{"formula": "Ge:Mg (Fd-3m, [Mg] = 3.4×10²⁰ cm⁻³, 0.781% of Ge sites)", "case": "periodic dopants in the neutral charge state, undoped r2SCAN lattice vectors, spin-orbit effects omitted, bottom of the conduction band taken at L", "xc": "DFT-r2SCAN", "remark": "not checked against measurements", "Fermi level position below the VBM in a rigid-band model of the undoped host with the same number of holes [eV]": 0.328, "density of states at the Fermi energy for a rigid-band model of the pristine host with equal hole density [per eV per cm³]": 3.4e+21}
{"formula": "wurtzite GaN", "sg": "P6_3mc, no. 186", "case": "boron-lithium pair (BGa–LiGa), net spin moment: 0 μB for charge 0, 1 μB for charge -1", "xc": "HISS", "remark": "the same atoms are lower as another defect; a lower electronic state was found; one vibration describes it poorly; from an extrapolated curve; such values missed their lab check", "Huang–Rhys factor in charge state -1, starting from the geometry of charge state 0": 70}
{"formula": "HCO adsorbed on Rh(111) precovered with 11.9 F per nm²", "case": "1.01 nm² cell", "xc": "optB88-vdW//rev-vdW-DF2", "remark": "the same calculation in rev-vdW-DF2 missed its lab check on clean surfaces; an adsorbed state may be short-lived", "E_form (ref. CH4(g), H2O(g), H2(g)) [eV]": 1.96, "ΔΔE_ads vs. clean surface (positive = weaker binding) [eV]": 0.78}
{"formula": "a-Al2O3 with Mo(110) top and bottom electrodes", "case": "Al atom (bonded to 3 O at 1.82 to 1.86 Å and 3 Mo at 2.78 to 3.00 Å; 2.3 Å into the amorphous Al2O3 from the electrode's outer plane) in a stack", "xc": "r2SCAN ΔSCF", "remark": "atoms' shifts narrowly missed their lab check; one small model of the interface; the stack has a lower, rebuilt form; the oxide's binding energies are probably too high", "Al 2p BE (vs. EF, calibrated to one measured line) [eV]": 74.04}
{"formula": "Cu", "sg": "Fm-3m, no. 225", "case": "ordered Cd-for-Cu substitution (1 per 16 Cu sites), Cu15Cd, no net charge, symmetry Im-3m, stretched along [110], other stresses zero", "xc": "RPBE", "tensile Cauchy stress σ at a strain of 1% [GPa]": 1.04, "tensile Cauchy stress σ at a strain of 2.5% [GPa]": 2.19, "tensile Cauchy stress σ at a strain of 5% [GPa]": 3.34, "tensile Cauchy stress σ at a strain of 6.2% [GPa]": 3.57, "tensile Cauchy stress σ at a strain of 6.7% [GPa]": 3.60, "tensile Cauchy stress σ at a strain of 7.1% [GPa]": 3.62}
{"formula": "zinc-blende GaP", "sg": "F-43m", "case": "O on P's site next to O on P's site, charge -2, C1 symmetry, local vibrational mode: the 2nd highest of 5, shared by the defect's O and O", "xc": "DFT-r2SCAN", "remark": "the cell may be too small", "¹⁶O → ¹⁸O isotope shift of the harmonic frequency (both defect O atoms substituted) [cm^-1]": -26.6}
{"formula": "zinc blende GaAs", "sg": "F-43m, no. 216", "case": "tungsten at the gallium position (WGa), charge 0, spin 1/2, about D2d symmetry, nucleus: Ga with 4 As at 2.45 to 2.47 Å, 4.02 Å from the atom with the most spin, mean of 8 alike", "xc": "DFT-HSE06", "remark": "the ground state is unsure", "∫(ρ↑ − ρ↓) dV over the atom's Voronoi cell [electrons]": 0.004, "Ns↑ − Ns↓ in the atom's PAW sphere [electrons]": 0.001, "l = 1 component of the spin population in the atom's PAW sphere [electrons]": 0.003}
{"formula": "theta-Al2O3", "sg": "C2/m", "case": "F on O's site next to a vacancy of O, charge 0, spin 1/2, on the O site with 3 Al at a mean 1.83 Å and the O site with 3 Al at a mean 1.79 Å, about C1 symmetry, nucleus: Al with 5 O at 1.88 to 2.04 Å, 2.84 Å from the atom with the most spin", "xc": "r2SCAN on HSE06 geometries", "remark": "the isotropic part lacks core polarization", "isotropic hyperfine parameter a for ²⁷Al [MHz]": 577, "²⁷Al anisotropic hyperfine constant b (A∥ = a + 2b) [MHz]": 21.5}
{"formula": "amorphous In-Ga-Zn oxide (In:Ga:Zn = 5:1:3)", "case": "O atom (bonded to 3 In and 1 Ga at 1.88 to 2.49 Å), defect-free, quenched sample 5", "xc": "r2SCAN with semicore states", "remark": "such values missed their lab check; a learned potential made the glass", "C_Q(¹⁷O) [MHz]": 2.54}
{"formula": "isolated slab with 8 metal-atom layers built from bulk ferroelectric Pca21 Hf0.5Zr0.5O2 in the (101) orientation", "case": "polar axis c, Hf and Zr in alternate planes, with 1 × (3 O replaced by 2 N) on each face per 37 Å² cell, faces named by its polarization as cut", "xc": "one-shot HSE06 on r2SCAN+rVV10 orbitals and geometries", "remark": "not checked against measurements; the film left that phase as it relaxed, and what it became depends on the search; the bare film is only metastable", "ΔE_rxn for the bare film reacting with NH3 to release H2O, per 3 O exchanged for 2 N (negative = exothermic) [eV]": 3.542}
{"formula": "SiO2 on a 4H-SiC(1-100) substrate", "case": "Si atom (bonded to 3 C at 1.89 to 1.97 Å and 1 Si at 2.59 Å; 1.9 Å from the defect's centre; 1.9 Å into the 4H-SiC from the interface) at a C vacancy (charge -2; 3.7 Å into the 4H-SiC from the interface) in a stack", "xc": "DFT-HSE06", "remark": "one small model of the interface", "ground-state IAO charge of Si [e]": 0.55}
{"formula": "the gas-phase dissociative electron attachment e⁻ + Co(CO)2(NO)(PMe3) → Co(CO)(NO)(PMe3)⁻ + CO", "xc": "PBE0-D3(BJ)//ωB97X-D3(BJ)", "remark": "not checked against measurements", "0 K thermochemical limit for the reaction [eV]": 0.74}